an O vacancy in amorphous In-Zn oxide (In:Zn = 1:3) | HISS (remark: a learned potential made the glass; not checked against measurements) | standard deviation over samples of the long-range migration barrier from the deepest site, charge +2: 0.24 eV
H interstitial in 3:1:2 (In:Hf:Zn) amorphous In-Hf-Zn oxide | DD-PBE0 (remark: a learned potential made the glass; the activation energy is too high, to judge by measurements on In-Ga-Zn oxides) | standard deviation over samples of the long-range migration barrier from the deepest site, charge +1: 0.20 eV
hydrogen interstitial (H_i) in amorphous In-Si oxide with In:Si = 14:1 | HSE06 (remark: a learned potential made the glass; the activation energy is too high, to judge by measurements on In-Ga-Zn oxides) | standard deviation over samples of the long-range migration barrier from the deepest site, charge +1: 0.12 eV